Calculated properties

| Compound | Method | Result |
|---|---|---|
| CdBr$_{2}$/SbI$_{3}$ vdW heterojunction | HSE06 with r2SCAN's spin-orbit shift | calculated bandgap of SbI$_{3}$ 2.42 eV; calculated bandgap of CdBr$_{2}$ 4.38 eV |
| PtSe$_{2}$/PtS$_{2}$ vdW heterojunction | HSE06 with r2SCAN's spin-orbit shift | calculated bandgap of PtS$_{2}$ 2.62 eV; calculated bandgap of PtSe$_{2}$ 1.74 eV |
| CH/SnSe vdW heterojunction | HSE06 with r2SCAN's spin-orbit shift | calculated bandgap of SnSe 1.51 eV; calculated bandgap of CH 4.32 eV |
| TeO$_{2}$/BiOBr vdW heterojunction | HSE06 with r2SCAN's spin-orbit shift | calculated bandgap of BiOBr 3.08 eV; calculated bandgap of TeO$_{2}$ 3.67 eV |
| YOI on Mo0.25W0.75Te2 | HSE06 with r2SCAN's spin-orbit shift | calculated bandgap of Mo$_{0.25}$W$_{0.75}$Te$_{2}$ 1.22 eV; calculated bandgap of YOI 4.44 eV |
| InOCl on ZrS2 | HSE06 with r2SCAN's spin-orbit shift | calculated bandgap of ZrS$_{2}$ 1.98 eV; calculated bandgap of InOCl 4.25 eV |
| Mo$_{0.25}$W$_{0.75}$Se$_{2}$/WTe$_{2}$ vdW heterojunction | HSE06 with r2SCAN's spin-orbit shift | calculated bandgap of WTe$_{2}$ 1.14 eV; calculated bandgap of Mo$_{0.25}$W$_{0.75}$Se$_{2}$ 1.74 eV |
| PdS2 on WTeS | HSE06 with r2SCAN's spin-orbit shift | calculated bandgap of WTeS 1.65 eV; calculated bandgap of PdS$_{2}$ 2.21 eV |
| Mo$_{0.75}$W$_{0.25}$Te$_{2}$/GaS vdW heterojunction | HSE06 with r2SCAN's spin-orbit shift | calculated bandgap of GaS 3.30 eV; calculated bandgap of Mo$_{0.75}$W$_{0.25}$Te$_{2}$ 1.33 eV |
| MgI$_{2}$/ZrS$_{2}$ vdW heterojunction | HSE06 with r2SCAN's spin-orbit shift | calculated bandgap of ZrS$_{2}$ 1.98 eV; calculated bandgap of MgI$_{2}$ 4.25 eV |
| ZrSeS on WS2 | HSE06 with r2SCAN's spin-orbit shift | calculated bandgap of WS$_{2}$ 2.04 eV; calculated bandgap of ZrSeS 1.38 eV |
| GaS/BiOI vdW heterojunction | HSE06 with r2SCAN's spin-orbit shift | calculated bandgap of BiOI 2.01 eV; calculated bandgap of GaS 3.30 eV |